Within ωB97M-V//ωB97X-D3(BJ), the gas-phase dissociation TaEtCl4 → TaCl4 + C2H5 (remark: not checked against measurements) is found to have a bond strength (BDE, 0 K) of 2.16 eV.